Computed values

## B-doped SiGe (F-43m, 7.3×10²⁰ cm⁻³, 3.12% of Si sites substituted), ordered alloy supercell, periodic charge-neutral doping, pristine r2SCAN lattice constants, SOC not included
DFT-r2SCAN results
remark: not checked against measurements
undoped-host L-valley offset EL − Ec: 0.421 eV
doping-induced change in the conduction valley offset EL − Ec: -0.027 eV